{"formula": "alpha-Al2O3", "sg": "R-3c", "case": "sodium substitutional on aluminum, total magnetic moment 2 μB for q = +2 and 3 μB for q = +1, metastable configuration at q = +1", "xc": "HISS + one-dimensional multiphonon theory with HSE06 coupling", "remark": "the spin is unsure; a lower electronic state was found; the carrier changes its orbital on the way; from an extrapolated curve; other routes probably dominate; such values missed their lab check badly, and real capture can be far faster", "direct multiphonon capture cross-section at 300 K (electron capture at charge +2) [cm²]": 4.4e-17}
{"formula": "4H-SiC", "case": "vacancy–scandium complex (V_C–Sc_Si), on a hexagonal C lattice site and a quasi-cubic Si lattice site, total spin moment 0 μB in the -1 charge state and 1 μB in the -2 charge state", "xc": "r2SCAN + one-dimensional multiphonon theory with HSE06 coupling", "remark": "the spin is unsure; a lower electronic state was found; such values missed their lab check badly, and real capture can be far faster", "direct multiphonon capture cross-section at 300 K (electron capture at charge -1) [cm²]": 2.8e-18}
{"formula": "c-Si", "case": "tellurium–tin complex (Te_Si–Sn_Si), total spin moment of 1 μB in the +1 charge state and 0 μB in the 0 charge state", "xc": "r2SCAN + one-dimensional multiphonon theory with HSE06 coupling", "remark": "depends on the cell's size; other routes probably dominate; such values missed their lab check badly, and real capture can be far faster", "direct multiphonon capture cross-section at 300 K (electron capture at charge +1) [cm²]": 8.4e-15}